Simulation summary

Formula, Case, Theory, Remark, Result
silicon-rich hydrogenated amorphous silicon nitride (SiN:H) with 13% H (modelled as Si52N56H16), one triplet O2 molecule, r2SCAN+rVV10, not checked against measurements; the glass is a bond-switching model; the search can miss sites where the gas takes an electron or reacts, "E(host + gas) − E(host) − E(free gas) at the most stable site (median of 5 cells) -0.19 eV; dissolution energy at the most favorable site including zero-point energy (referenced to the free gas, negative for binding, median across 5 cells) -0.16 eV"
amorphous As₂Se₃ network, one triplet O2 molecule, r2SCAN on r2SCAN+rVV10 geometries, not checked against measurements; a learned potential made the glass; the search can miss sites where the gas takes an electron or reacts, E(host + gas) − E(host) − E(free gas) at the most stable site (median of 5 cells) 0.05 eV
amorphous Ga₂O₃ network, one N2 molecule, r2SCAN+rVV10, not checked against measurements; a learned potential made the glass, "E(host + gas) − E(host) − E(free gas) at the most stable site (median of 5 cells) 0.87 eV; dissolution energy at the most favorable site including zero-point energy (referenced to the free gas, negative for binding, median across 5 cells) 0.93 eV"
amorphous GeS₂ network, one CO molecule, r2SCAN on r2SCAN+rVV10 geometries, not checked against measurements; a learned potential made the glass, E(host + gas) − E(host) − E(free gas) at the most stable site (median of 5 cells) -0.08 eV